The (110) surface of NbWC (P4/nmm) (slab: large) was studied in RPBE, where its DFT-RPBE adsorption energy E_ads of H equals -0.96 eV, its DFT-RPBE adsorption energy E_ads of S equals -2.77 eV and its DFT-RPBE ΔΔE_ads(H − S) equals 1.81 eV.
Within r2SCAN, a (010)-oriented BeCo3Si2 surface (Cmmm, No. 65) is found to have an electron work function of 4.93 eV.